Relaxed structures from a DFT study of Re on Al's site in InAl3P4 (P-43m)

They can include metastable forms and reference structures, such as a clean host or a free molecule. Learned potentials proposed many of the starting structures, and made any amorphous part.

A periodic cell (Al17In6P24Re, charge +4), relaxed in r2SCAN:
48
Lattice="-5.5794 -5.5794 5.5794 -5.5794 5.5794 5.5794 -5.5794 0 -11.1589" pbc="T T T"
P -6.945 1.54 -7.099
Al -8.32 -2.705 -5.643
In -11.097 0.045 -5.632
In -5.473 -0.053 -5.522
Al -8.417 2.876 -5.521
P -9.804 -4.034 -4.05
P -12.565 -1.497 -4.057
P -7.035 -1.454 -4.127
P -9.695 1.454 -4.127
Re -11.164 -2.762 -2.787
Al -8.314 0.049 -2.84
Al -2.788 -0.028 -2.791
Al -11.158 2.786 -2.792
Al -5.586 2.785 -2.757
P -7.031 -4.105 -1.474
P -9.76 -1.498 -1.513
P -4.114 -1.459 -1.458
P -12.625 1.457 -1.453
P -9.702 4.091 -1.457
P -7.033 1.442 -1.441
In -0.11 -0.053 -0.065
Al -8.314 -2.844 0.049
In -5.568 -0.018 -0.009
Al -8.348 2.77 0.019
In -11.22 0.049 0.054
P -7.031 -1.447 1.445
P -9.702 -4.097 1.477
P -12.616 -1.447 1.478
P -9.674 1.431 1.453
P -4.127 1.471 1.478
P -7.041 4.123 1.455
Al -2.827 -0.052 2.703
Al -5.578 -2.792 2.754
Al -8.371 -0.036 2.79
Al -11.123 2.782 2.781
Al -5.619 2.78 2.797
Al -13.91 -0.049 2.88
P -7.041 -4.094 4.102
P -9.707 -1.452 4.131
P -4.127 -1.453 4.105
P -7.065 1.427 4.131
P -4.133 4.124 4.127
Al -8.429 -2.845 5.53
In -11.171 -0.018 5.578
Al -8.391 2.769 5.563
P -9.712 1.443 7.021
P -7.036 4.094 7.037
Al -8.432 0.049 8.42

A periodic cell (Al17In6P24Re, charge +2, atomic moments summing to 1.6 μB), relaxed in r2SCAN with forces of up to 0.13 eV/Å left:
48
Lattice="-5.5794 -5.5794 5.5794 -5.5794 5.5794 5.5794 -5.5794 0 -11.1589" pbc="T T T"
P -7 1.494 -7.065
Al -8.351 -2.733 -5.608
In -11.123 0.023 -5.61
In -5.514 -0.019 -5.56
Al -8.391 2.845 -5.548
P -9.751 -4.081 -4.086
P -12.584 -1.484 -4.085
P -7.029 -1.445 -4.134
P -9.703 1.461 -4.131
Re -11.165 -2.781 -2.785
Al -8.339 0.034 -2.835
Al -2.79 -0.01 -2.79
Al -11.162 2.796 -2.79
Al -5.581 2.788 -2.768
Al -13.982 0.033 -2.745
P -7.019 -4.121 -1.457
P -9.737 -1.487 -1.493
P -4.118 -1.462 -1.461
P -7.039 1.444 -1.451
P -9.699 4.105 -1.457
P -12.621 1.464 -1.446
Al -8.339 -2.838 0.025
In -11.197 0.025 0.028
In -5.578 -0.018 -0.013
In -0.065 -0.021 -0.025
Al -8.357 2.779 0.007
P -7.041 -1.455 1.443
P -9.689 1.439 1.448
P -9.705 -4.114 1.469
P -12.618 -1.444 1.473
P -4.143 1.457 1.458
P -7.04 4.121 1.459
Al -2.81 -0.015 2.733
Al -5.58 -2.794 2.766
Al -13.932 -0.014 2.848
Al -8.37 -0.021 2.789
Al -11.141 2.785 2.781
Al -5.601 2.784 2.797
P -7.036 -4.114 4.112
P -9.697 -1.457 4.134
P -4.124 -1.449 4.109
P -7.052 1.437 4.132
P -4.132 4.131 4.133
Al -8.401 -2.838 5.556
In -11.159 -0.017 5.587
Al -8.381 2.779 5.573
P -9.702 1.444 7.029
P -7.042 4.11 7.035

A periodic cell (Al17In6P24Re), relaxed in r2SCAN with forces of up to 0.14 eV/Å left:
48
Lattice="-5.5794 -5.5794 5.5794 -5.5794 5.5794 5.5794 -5.5794 0 -11.1589" pbc="T T T"
P -7.018 1.496 -7.045
In -11.164 -5.569 -5.565
Al -8.375 -2.764 -5.578
In -5.588 0.004 -5.572
Al -8.383 2.815 -5.562
P -9.741 -4.075 -4.081
P -12.592 -1.474 -4.08
P -7.051 -1.441 -4.111
P -9.717 1.468 -4.119
Re -11.177 -2.78 -2.779
Al -5.591 -2.779 -2.782
Al -13.958 0.018 -2.766
Al -8.382 0.021 -2.789
Al -2.8 0.014 -2.781
Al -11.169 2.805 -2.781
P -9.746 -1.485 -1.484
P -7.039 -4.116 -1.441
P -4.129 -1.45 -1.449
P -12.62 1.469 -1.441
P -7.048 1.468 -1.446
P -9.709 4.13 -1.445
Al -8.376 -2.79 0.013
In -11.162 0.006 0.006
In -5.592 0.003 0
Al -8.379 2.799 0.013
P -9.714 -4.115 1.462
P -12.622 -1.436 1.467
P -7.044 -1.448 1.462
P -1.466 -1.444 1.463
P -9.711 1.463 1.469
P -4.141 1.459 1.458
P -7.045 4.133 1.469
Al -11.166 -2.78 2.8
Al -5.587 -2.783 2.801
Al -13.957 0.011 2.809
Al -8.377 0.003 2.797
Al -2.798 0.013 2.789
Al -5.589 2.796 2.799
P -7.042 -4.118 4.136
P -9.704 -1.449 4.137
P -4.131 -1.436 4.131
P -7.05 1.464 4.131
Al -8.377 -2.794 5.589
In -11.165 0.003 5.59
In -5.592 0.009 5.586
Al -8.378 2.799 5.591
P -9.71 1.462 7.043
P -9.714 -1.444 9.711

A periodic cell (Al17In6P24Re, atomic moments summing to 1.4 μB), relaxed in r2SCAN:
48
Lattice="-5.5794 -5.5794 5.5794 -5.5794 5.5794 5.5794 -5.5794 0 -11.1589" pbc="T T T"
P -7.05 -1.442 -9.686
P -7.09 1.509 -7.069
P -9.711 -1.467 -7.016
Al -8.325 -2.778 -5.592
In -5.559 0.043 -5.631
Al -8.415 2.8 -5.566
In -11.178 -5.534 -5.532
In -11.168 -0.045 -5.534
P -6.999 -1.428 -4.157
P -9.651 -4.068 -4.085
P -12.649 -1.51 -4.05
P -9.717 1.443 -4.111
Re -11.164 -2.82 -2.79
Al -8.338 0.005 -2.811
Al -2.79 0.002 -2.789
Al -11.162 2.793 -2.79
P -6.999 -4.123 -1.461
P -9.673 -1.516 -1.531
P -4.118 -1.461 -1.461
P -12.605 1.444 -1.466
P -7.031 1.465 -1.464
P -9.689 4.133 -1.475
Al -8.337 -2.801 -0.009
In -11.15 -0.046 -0.048
In -5.59 -0.008 -0.013
Al -8.37 2.794 -0.008
P -9.689 -4.116 1.443
P -12.61 -1.465 1.436
P -9.699 1.431 1.427
P -7.036 -1.453 1.458
P -4.164 1.453 1.463
P -7.04 4.122 1.461
Al -11.152 -2.791 2.778
Al -5.592 -2.791 2.8
Al -13.905 0.001 2.788
Al -8.371 -0.003 2.791
Al -2.835 0 2.793
Al -11.141 2.79 2.762
Al -5.601 2.788 2.818
P -7.052 -4.115 4.139
P -9.703 -1.458 4.12
P -7.043 1.43 4.155
P -4.163 4.149 4.156
Al -8.405 -2.802 5.591
In -11.15 -0.008 5.586
Al -8.371 2.793 5.59
P -9.714 1.464 7.043
Al -8.404 0.007 8.39

A periodic cell (Al17In6P24Re, charge -2), relaxed in r2SCAN:
48
Lattice="-5.5794 -5.5794 5.5794 -5.5794 5.5794 5.5794 -5.5794 0 -11.1589" pbc="T T T"
P -7.054 -1.417 -9.671
Al -8.415 0.031 -8.321
P -7.083 1.529 -7.074
P -9.705 -1.458 -6.981
In -5.618 0.059 -5.633
Al -8.422 2.773 -5.596
In -11.134 -5.523 -5.514
Al -8.337 -2.803 -5.542
In -11.208 -0.053 -5.501
P -9.677 -4.054 -4.067
P -7.001 -1.439 -4.124
P -9.719 1.439 -4.099
P -12.639 -1.521 -4.026
Re -11.169 -2.819 -2.783
Al -5.57 -2.776 -2.791
Al -8.365 -0.022 -2.778
Al -2.796 0.031 -2.777
Al -11.169 2.788 -2.781
P -9.698 -1.529 -1.534
P -12.614 1.443 -1.455
P -7.043 1.483 -1.459
P -9.702 4.155 -1.465
P -7.008 -4.116 -1.449
P -4.126 -1.436 -1.443
In -11.121 -0.056 -0.063
Al -8.36 -2.768 -0.025
In -5.607 0.014 0.006
Al -8.389 2.816 -0.006
P -9.697 -4.108 1.441
P -12.634 -1.454 1.42
P -9.717 1.465 1.446
P -7.045 -1.444 1.481
P -4.173 1.468 1.474
P -7.051 4.148 1.46
Al -11.171 -2.77 2.762
Al -5.589 -2.773 2.832
Al -13.925 0.028 2.765
Al -8.382 0.03 2.796
Al -5.614 2.803 2.814
P -9.712 -1.448 4.117
P -4.172 4.135 4.137
P -7.059 -4.104 4.163
P -7.048 1.459 4.155
Al -8.398 -2.766 5.628
In -11.146 0.014 5.59
Al -8.365 2.821 5.608
P -9.713 1.485 7.055
Al -8.389 -0.014 8.38

A periodic cell (Al17In6P24Re, charge -2, atomic moments summing to 1 μB), relaxed in r2SCAN:
48
Lattice="-5.5794 -5.5794 5.5794 -5.5794 5.5794 5.5794 -5.5794 0 -11.1589" pbc="T T T"
P -7.034 -1.413 -9.688
Al -8.364 0.06 -8.336
P -9.678 -1.442 -7.025
P -7.05 1.544 -7.025
Al -8.35 -2.813 -5.585
In -5.637 0.05 -5.592
Al -8.407 2.765 -5.555
In -11.114 -5.525 -5.547
P -9.705 -4.028 -4.107
P -12.623 -1.536 -4.111
P -7.036 -1.46 -4.114
P -9.739 1.43 -4.097
Re -11.172 -2.788 -2.78
Al -5.592 -2.779 -2.776
Al -13.93 -0.042 -2.797
Al -8.408 -0.043 -2.766
Al -2.801 0.02 -2.78
Al -11.171 2.787 -2.78
Al -5.617 2.809 -2.804
P -9.712 -1.542 -1.454
P -12.599 1.428 -1.461
P -7.067 1.467 -1.456
P -9.723 4.16 -1.454
P -7.036 -4.106 -1.423
P -4.132 -1.44 -1.437
Al -8.373 -2.764 0.035
In -11.131 -0.056 -0.017
In -5.608 0.018 0.009
Al -8.396 2.82 -0.005
P -4.142 1.472 1.443
P -9.719 -4.115 1.471
P -12.657 -1.437 1.461
P -7.029 -1.438 1.501
P -9.717 1.478 1.46
P -7.044 4.143 1.46
Al -5.566 -2.772 2.823
Al -8.378 0.035 2.801
Al -13.973 0.06 2.779
Al -5.586 2.801 2.797
P -7.04 -4.118 4.129
P -9.729 -1.441 4.098
P -7.038 1.477 4.142
P -4.14 4.118 4.134
Al -8.382 -2.765 5.564
In -5.619 -0.056 5.611
In -11.15 0.016 5.585
Al -8.361 2.818 5.607
P -9.696 1.467 7.054

A periodic cell (Al17In6P24Re, charge -4), relaxed in r2SCAN with forces of up to 0.17 eV/Å left:
48
Lattice="-5.5794 -5.5794 5.5794 -5.5794 5.5794 5.5794 -5.5794 0 -11.1589" pbc="T T T"
P -7.043 -1.42 -9.688
Al -8.355 0.046 -8.297
P -7.033 1.597 -7.1
P -9.691 -1.434 -6.962
In -5.651 0.067 -5.661
Al -8.406 2.738 -5.559
In -11.061 -5.513 -5.489
Al -8.388 -2.803 -5.475
P -6.988 -1.43 -4.12
P -9.756 1.413 -4.088
P -9.784 -3.962 -3.965
P -12.639 -1.555 -4.004
Al -8.302 0.029 -2.791
Al -2.788 0.029 -2.787
Al -11.188 2.789 -2.757
Re -11.111 -2.563 -2.579
P -4.124 -1.431 -1.453
P -12.696 1.515 -1.455
P -7.001 1.529 -1.457
P -9.707 4.158 -1.46
P -6.989 -4.122 -1.443
P -9.384 -1.396 -1.353
In -11.624 -0.634 -0.625
In -5.614 0.008 -0.002
Al -8.442 2.772 0.025
Al -8.261 -2.789 0.054
P -9.823 1.375 1.341
P -9.695 -4.107 1.439
P -12.69 -1.47 1.51
P -6.992 -1.429 1.545
P -4.146 1.454 1.461
P -7.051 4.128 1.459
Al -8.42 0.09 2.737
Al -11.107 2.768 2.744
Al -11.143 -2.728 2.769
Al -13.973 0.079 2.763
Al -5.582 2.805 2.809
Al -5.551 -2.761 2.864
P -9.663 -1.437 4.106
P -7.053 1.482 4.134
P -4.144 4.128 4.138
P -7.022 -4.131 4.152
Al -8.348 -2.77 5.611
In -11.148 -0.02 5.566
Al -8.372 2.823 5.6
In -5.689 -0.073 5.66
P -9.736 1.483 7.037
Al -8.373 -0.001 8.355

A periodic cell (Al17In6P24Re, charge -4, atomic moments summing to 1 μB), relaxed in r2SCAN:
48
Lattice="-5.5794 -5.5794 5.5794 -5.5794 5.5794 5.5794 -5.5794 0 -11.1589" pbc="T T T"
P -7.031 -1.425 -9.693
Al -8.367 0.032 -8.324
P -9.697 -1.468 -7.015
P -7.08 1.512 -7.043
Al -8.341 -2.823 -5.574
In -5.649 0.047 -5.62
Al -8.398 2.751 -5.59
In -11.094 -5.529 -5.539
P -9.649 -4.071 -4.124
P -7.035 -1.466 -4.101
P -9.726 1.427 -4.113
P -12.576 -1.569 -4.044
Re -11.158 -2.905 -2.793
Al -5.594 -2.789 -2.778
Al -13.9 -0.043 -2.829
Al -8.42 -0.046 -2.751
Al -2.793 0.02 -2.789
Al -11.161 2.764 -2.791
P -9.739 -1.571 -1.538
P -12.59 1.427 -1.466
P -7.049 1.477 -1.461
P -9.714 4.151 -1.464
P -7.036 -4.122 -1.443
P -4.126 -1.442 -1.448
In -11.087 -0.076 -0.061
Al -8.401 -2.757 -0.024
In -5.599 0.025 0.004
Al -8.395 2.815 -0.01
P -9.708 -4.126 1.449
P -12.625 -1.468 1.432
P -4.128 1.458 1.443
P -7.036 4.14 1.45
P -7.042 -1.44 1.48
P -9.719 1.485 1.467
Al -13.954 0.027 2.747
Al -11.168 -2.777 2.769
Al -5.578 -2.78 2.813
Al -8.37 0.054 2.792
Al -5.571 2.79 2.782
P -7.038 -4.124 4.133
P -9.702 -1.44 4.101
P -7.02 1.485 4.117
P -4.129 4.112 4.102
Al -8.341 -2.754 5.604
In -5.647 -0.075 5.639
In -11.145 0.025 5.573
Al -8.346 2.813 5.594
P -9.696 1.476 7.041

A periodic cell (Al17In6P24Re, charge -3, atomic moments summing to 0.5 μB), relaxed in r2SCAN:
48
Lattice="-5.5794 -5.5794 5.5794 -5.5794 5.5794 5.5794 -5.5794 0 -11.1589" pbc="T T T"
P -7.037 -1.403 -9.676
Al -8.376 0.068 -8.319
P -9.67 -1.449 -7.001
P -7.072 1.558 -7.031
Al -8.328 -2.823 -5.566
In -5.642 0.068 -5.606
Al -8.425 2.754 -5.566
In -11.105 -5.507 -5.525
In -11.21 -0.077 -5.521
P -9.679 -4.013 -4.094
P -12.617 -1.561 -4.072
P -7.021 -1.458 -4.11
P -9.737 1.419 -4.088
Re -11.168 -2.82 -2.772
Al -5.58 -2.772 -2.774
Al -13.925 -0.055 -2.796
Al -8.403 -0.056 -2.758
Al -2.799 0.034 -2.775
Al -11.169 2.781 -2.776
P -9.707 -1.563 -1.484
P -12.594 1.417 -1.462
P -7.069 1.48 -1.454
P -9.715 4.172 -1.457
P -7.023 -4.101 -1.424
P -4.128 -1.428 -1.432
Al -8.366 -2.75 0.019
In -11.114 -0.078 -0.034
In -5.611 0.03 0.012
Al -8.397 2.834 -0.003
P -12.661 -1.446 1.446
P -9.71 -4.104 1.463
P -7.024 -1.43 1.509
P -9.714 1.486 1.46
P -4.151 1.479 1.454
P -7.043 4.159 1.462
Al -11.195 -2.762 2.772
Al -5.559 -2.765 2.835
Al -13.956 0.068 2.769
Al -8.374 0.051 2.804
Al -5.593 2.809 2.803
P -7.042 -4.106 4.143
P -9.724 -1.434 4.098
P -7.033 1.484 4.149
P -4.151 4.122 4.137
Al -8.382 -2.752 5.589
In -11.139 0.028 5.589
Al -8.353 2.831 5.612
P -9.686 1.478 7.06

A periodic cell (Al17In6P24Re, charge -3, atomic moments summing to 1.5 μB), relaxed in r2SCAN with forces of up to 0.12 eV/Å left:
48
Lattice="-5.5794 -5.5794 5.5794 -5.5794 5.5794 5.5794 -5.5794 0 -11.1589" pbc="T T T"
P -7.038 -1.427 -9.691
Al -8.363 0.027 -8.316
P -7.038 1.497 -7.05
P -9.713 -1.458 -7.013
Al -8.388 -2.82 -5.552
In -5.658 0.029 -5.593
Al -8.367 2.757 -5.591
In -11.1 -5.55 -5.548
P -9.713 -4.084 -4.094
P -12.599 -1.501 -4.077
P -7.061 -1.464 -4.088
P -9.72 1.458 -4.111
Re -11.167 -2.805 -2.782
Al -5.613 -2.782 -2.767
Al -13.917 -0.01 -2.814
Al -2.801 0.021 -2.779
Al -11.169 2.782 -2.782
Al -8.417 -0.009 -2.746
P -9.732 -1.502 -1.484
P -7.053 -4.121 -1.43
P -4.139 -1.439 -1.441
P -12.612 1.458 -1.45
P -7.043 1.49 -1.449
P -9.722 4.148 -1.449
Al -8.409 -2.751 -0.005
In -11.122 -0.032 -0.032
In -5.604 0.022 0.016
Al -8.395 2.819 0.002
P -12.624 -1.456 1.45
P -9.715 -4.125 1.458
P -7.051 -1.437 1.49
P -9.724 1.493 1.479
P -4.128 1.459 1.452
P -7.039 4.144 1.462
Al -11.167 -2.77 2.774
Al -5.594 -2.772 2.825
Al -13.975 0.025 2.757
Al -8.38 0.046 2.802
Al -5.568 2.799 2.789
P -7.045 -4.125 4.142
P -9.708 -1.441 4.112
P -7.033 1.493 4.123
Al -8.347 -2.752 5.606
In -11.154 0.022 5.58
In -5.63 -0.033 5.629
Al -8.363 2.818 5.599
P -9.716 1.486 7.049
P -9.696 -1.464 9.687

A periodic cell (Al17In6P24Re, charge -1, atomic moments summing to 0.6 μB), relaxed in r2SCAN:
48
Lattice="-5.5794 -5.5794 5.5794 -5.5794 5.5794 5.5794 -5.5794 0 -11.1589" pbc="T T T"
P -7.052 -1.429 -9.68
P -7.075 1.518 -7.058
P -9.712 -1.452 -7.003
Al -8.346 -2.783 -5.564
In -5.608 0.044 -5.614
Al -8.411 2.793 -5.573
In -11.147 -5.537 -5.529
In -11.195 -0.032 -5.527
P -9.684 -4.064 -4.081
P -7.018 -1.434 -4.122
P -9.724 1.453 -4.104
P -12.622 -1.503 -4.045
Re -11.168 -2.814 -2.781
Al -5.579 -2.779 -2.79
Al -8.372 -0.001 -2.784
Al -2.798 0.023 -2.78
Al -11.171 2.798 -2.78
P -9.714 -1.509 -1.513
P -12.617 1.455 -1.454
P -7.045 1.476 -1.455
P -9.706 4.148 -1.459
P -7.018 -4.118 -1.444
P -4.127 -1.444 -1.447
Al -8.367 -2.778 -0.009
In -11.137 -0.03 -0.038
In -5.601 0.008 0.002
Al -8.384 2.811 0
P -9.706 -4.111 1.45
P -12.623 -1.447 1.44
P -7.048 -1.446 1.47
P -9.711 1.462 1.453
P -4.159 1.463 1.465
P -7.047 4.139 1.466
Al -11.168 -2.776 2.779
Al -5.594 -2.776 2.819
Al -13.933 0.019 2.783
Al -8.378 0.017 2.799
Al -2.825 0.02 2.818
Al -5.6 2.801 2.81
P -9.709 -1.45 4.127
P -7.045 1.46 4.147
P -4.157 4.142 4.141
P -7.053 -4.111 4.153
Al -8.389 -2.776 5.611
In -11.152 0.008 5.593
Al -8.372 2.81 5.601
P -9.715 1.478 7.054
Al -8.387 0.001 8.382

A periodic cell (Al17In6P24Re, charge +1, atomic moments summing to 0.8 μB), relaxed in r2SCAN with forces of up to 0.11 eV/Å left:
48
Lattice="-5.5794 -5.5794 5.5794 -5.5794 5.5794 5.5794 -5.5794 0 -11.1589" pbc="T T T"
P -7.016 1.494 -7.068
Al -8.364 -2.756 -5.597
In -11.137 0.002 -5.589
In -5.54 -0.004 -5.577
Al -8.379 2.822 -5.559
P -9.731 -4.081 -4.083
P -12.597 -1.488 -4.082
P -7.034 -1.44 -4.137
P -9.708 1.462 -4.129
Re -11.164 -2.783 -2.786
Al -13.964 0.023 -2.763
Al -8.357 0.024 -2.817
Al -2.79 -0.007 -2.79
Al -11.163 2.796 -2.79
Al -5.577 2.788 -2.776
P -7.024 -4.124 -1.454
P -9.724 -1.491 -1.498
P -4.12 -1.466 -1.464
P -7.038 1.45 -1.456
P -9.699 4.115 -1.458
P -15.287 -1.444 -1.444
P -12.618 1.464 -1.448
Al -8.355 -2.817 0.013
In -11.183 0.004 0.006
In -5.579 -0.012 -0.013
In -0.037 -0.004 -0.005
Al -8.363 2.783 0.002
P -7.039 -1.454 1.445
P -9.694 1.438 1.446
P -9.704 -4.119 1.463
P -1.462 -1.46 1.457
P -12.615 -1.449 1.467
P -4.138 1.453 1.454
P -7.038 4.117 1.462
Al -5.585 -2.793 2.775
Al -13.94 -0.004 2.819
Al -8.37 -0.016 2.789
Al -2.802 -0.005 2.763
Al -11.153 2.784 2.777
Al -5.589 2.783 2.802
P -7.036 -4.121 4.118
P -9.697 -1.458 4.132
P -4.127 -1.453 4.113
P -7.047 1.437 4.135
Al -8.384 -2.819 5.569
In -11.16 -0.012 5.585
Al -8.377 2.782 5.579
P -9.704 1.448 7.034

A periodic cell (Al17In6P24Re, charge +1, atomic moments summing to 2.3 μB), relaxed in r2SCAN:
48
Lattice="-5.5794 -5.5794 5.5794 -5.5794 5.5794 5.5794 -5.5794 0 -11.1589" pbc="T T T"
P -7.09 1.509 -7.071
P -9.71 -1.464 -7.018
Al -8.314 -2.757 -5.6
In -5.538 0.034 -5.624
Al -8.427 2.822 -5.557
In -11.161 -0.032 -5.549
P -6.992 -1.428 -4.157
P -9.653 -4.068 -4.08
P -12.666 -1.504 -4.059
P -9.716 1.443 -4.116
Re -11.164 -2.803 -2.789
Al -8.318 0.021 -2.832
Al -2.79 -0.002 -2.79
Al -11.163 2.794 -2.79
P -6.992 -4.122 -1.464
P -9.657 -1.509 -1.522
P -4.115 -1.46 -1.46
P -12.608 1.445 -1.461
P -7.031 1.459 -1.462
P -9.689 4.124 -1.475
Al -8.316 -2.823 0.007
In -11.156 -0.032 -0.033
In -5.588 -0.014 -0.016
In -0.041 0.036 0.04
Al -8.364 2.789 -0.005
P -9.692 -4.113 1.446
P -12.61 -1.462 1.438
P -9.692 1.428 1.426
P -7.034 -1.452 1.457
P -1.472 -1.45 1.472
P -4.17 1.454 1.466
P -7.043 4.123 1.46
Al -11.154 -2.792 2.784
Al -5.59 -2.792 2.795
Al -13.895 -0.011 2.814
Al -8.371 -0.009 2.79
Al -2.844 -0.01 2.767
Al -11.128 2.789 2.763
Al -5.613 2.788 2.816
P -7.051 -4.112 4.135
P -9.706 -1.457 4.121
P -7.049 1.426 4.155
P -4.17 4.149 4.157
Al -8.426 -2.824 5.575
In -11.15 -0.013 5.589
Al -8.376 2.788 5.587
P -9.713 1.46 7.042
Al -8.424 0.021 8.411

A periodic cell (Al17In6P24Re, charge +3, atomic moments summing to 0.8 μB), relaxed in r2SCAN with forces of up to 0.11 eV/Å left:
48
Lattice="-5.5794 -5.5794 5.5794 -5.5794 5.5794 5.5794 -5.5794 0 -11.1589" pbc="T T T"
P -6.997 1.526 -7.104
Al -8.341 -2.723 -5.636
In -11.103 0.022 -5.62
In -5.49 -0.036 -5.547
Al -8.392 2.851 -5.534
P -9.742 -4.047 -4.058
P -12.594 -1.512 -4.061
P -7.037 -1.448 -4.14
P -9.701 1.456 -4.134
Re -11.159 -2.777 -2.791
Al -8.324 0.046 -2.842
Al -2.783 -0.025 -2.795
Al -11.159 2.785 -2.793
Al -5.579 2.783 -2.766
P -7.026 -4.118 -1.471
P -9.721 -1.51 -1.523
P -4.108 -1.472 -1.468
P -7.029 1.441 -1.451
P -12.62 1.457 -1.453
P -9.703 4.094 -1.461
P -15.278 -1.452 -1.448
Al -8.325 -2.847 0.035
In -11.211 0.025 0.03
In -5.568 -0.026 -0.021
In -0.085 -0.041 -0.048
Al -8.353 2.77 0.004
P -7.033 -1.453 1.438
P -9.675 1.422 1.441
P -9.704 -4.113 1.47
P -12.615 -1.449 1.475
P -4.13 1.457 1.465
P -7.039 4.109 1.456
Al -2.808 -0.036 2.718
Al -5.581 -2.797 2.752
Al -8.371 -0.042 2.788
Al -11.133 2.777 2.771
Al -5.602 2.776 2.801
Al -13.927 -0.034 2.858
P -7.032 -4.11 4.105
P -9.705 -1.461 4.133
P -4.125 -1.455 4.096
P -7.059 1.419 4.13
Al -8.411 -2.846 5.539
In -11.166 -0.022 5.584
Al -8.38 2.767 5.568
P -9.707 1.441 7.021
P -7.033 4.097 7.032
Al -8.413 0.044 8.41

A periodic cell (Al35In12P48Re, charge +2, atomic moments summing to 1.6 μB), relaxed in r2SCAN:
96
Lattice="5.5794 11.1589 5.5794 5.5794 5.5794 -11.1589 -5.5794 11.1589 -5.5794" pbc="T T T"
P 1.419 18.243 -15.24
Al 2.811 16.719 -13.897
P 4.111 12.612 -12.616
P 1.45 15.271 -12.613
P 4.114 23.768 -12.614
Al 2.797 13.95 -11.144
In 0.047 16.726 -11.126
Al 2.814 19.488 -11.129
P 4.18 9.659 -9.653
P 1.461 12.607 -9.698
P 7.037 12.638 -9.693
P -1.462 15.292 -9.715
P 4.125 15.293 -9.705
P 1.458 18.206 -9.681
P 4.122 20.867 -9.713
Re 5.581 8.364 -8.362
Al 0.004 13.962 -8.361
Al 5.583 13.977 -8.366
Al 2.801 16.739 -8.354
Al 5.58 19.525 -8.369
Al 2.792 22.305 -8.363
Al 5.579 25.089 -8.37
Al 2.773 11.189 -8.318
Al 0.002 19.535 -8.345
P 4.161 7.079 -7.07
P 6.986 9.666 -7.078
P 1.447 9.71 -7.034
P -1.472 12.62 -7.034
P 4.124 12.641 -7.04
P 1.454 15.293 -7.028
P 7.038 15.295 -7.029
P 4.114 18.215 -7.033
P 1.456 20.868 -7.028
P 7.039 20.867 -7.021
P 4.114 23.779 -7.041
Al -2.792 8.371 -5.573
In 0.001 11.186 -5.569
In 5.533 11.2 -5.552
Al 8.361 13.946 -5.591
Al -2.766 14.008 -5.607
Al 2.789 13.97 -5.569
In 5.569 16.749 -5.592
In 11.109 16.73 -5.607
In 0.009 16.766 -5.582
Al 2.782 19.536 -5.57
Al 8.346 19.487 -5.603
In 5.569 22.324 -5.58
Al 2.768 8.425 -5.549
P 1.458 7.04 -4.138
P -1.462 9.72 -4.126
P 4.133 9.707 -4.111
P 1.467 12.624 -4.122
P 7.051 12.608 -4.125
P -1.444 15.288 -4.123
P 4.134 15.297 -4.125
P 9.708 15.272 -4.126
P 1.46 18.2 -4.109
P 7.028 18.209 -4.115
P 4.122 20.872 -4.123
Al 2.796 5.596 -2.796
Al 0.006 8.384 -2.787
Al 2.791 11.172 -2.78
Al 0.02 13.957 -2.789
Al 5.579 13.954 -2.798
Al 2.791 16.738 -2.786
Al 8.349 16.717 -2.839
Al -0.007 19.532 -2.793
Al 5.561 19.538 -2.786
Al 2.781 22.319 -2.795
P 1.449 4.133 -1.468
P 4.112 7.046 -1.456
P 1.457 9.715 -1.455
P -1.45 12.629 -1.462
P 4.13 12.625 -1.46
P 1.458 15.288 -1.452
P 7.043 15.299 -1.461
P 4.114 18.207 -1.458
P 1.452 20.874 -1.44
In 0.046 5.624 -0.024
Al 2.796 8.389 -0.001
In 0.011 11.167 0.011
In 5.58 11.168 0
Al 8.364 13.949 -0.008
Al 2.796 13.954 -0.006
In 0.009 16.743 -0.002
In 5.567 16.746 -0.012
P 4.125 15.29 1.449
P 4.126 9.715 1.458
P 1.463 12.63 1.454
P 7.041 12.622 1.456
P 1.463 18.197 1.46
Al 2.812 5.607 2.743
Al 2.78 11.159 2.778
Al 5.582 13.957 2.765
Al 2.787 16.727 2.785
P 4.121 12.633 4.101
